DFT results

crystal; symmetry; system; functional; remark; result
CuAu-ordered GaAs₀.₅Sb₀.₅; P4̄m2; Si_Ga, substitution level 1/16; DFT-PBEsol; doubtful; substitution energy 1.10 eV
TaMo intermetallic; Cmmm; (100)-oriented surface, 6.5 Å thick film; DFT-PBE; -; density of states at the Fermi level 1.726 states/eV per atom
C15b Laves phase MgCu₄Sn; -; Sb_Sn, substitution level 1/4; DFT-PBE; -; "lattice constant a 7.098 Å; mean distance from the doped site to its 16 nearest neighbours 2.992 Å; change in volume per atom 0.445 %"
Hf2Zr3S10; C2/m; sheet, 2 layers; r2SCAN+D3(BJ); doubtful: differences from other cells or methods may come from unequal k-meshes, smearings or other settings; hole mass (harmonic mean over directions) 0.281 m_e